Simulation summary

compound	case	method	remark	Cu–V pair migration energy along [2-1-10] (Ru sites) [eV]	Cu–V pair migration energy along [01-10] (Ru sites) [eV]	migration activation energy E_m of interstitial(cy) Cu parallel to [2-1-10] [eV]	migration activation energy E_m of interstitial(cy) Cu parallel to [01-10] [eV]
Cu diffusion along the coincidence interface of Ru(0001) with β-Si3N4(0001)	matched at 25:3 surface cells, rotated by 30°, Si3N4 strained by 2.6% and 2.6%	r2SCAN	this method missed its lab check; an idealized interface	2.28	2.28	2.37	2.37